{"compound": "LiFe2SiP", "space_group": "I4mm", "method": "PBEsol", "lowest zone-center optical phonon frequency (negative if imaginary) [cm-1]": 221.7}
{"compound": "SnTaSi2CGe3", "space_group": "Cm", "method": "r2SCAN", "lowest zone-center optical phonon frequency (negative if imaginary) [cm-1]": 55.82}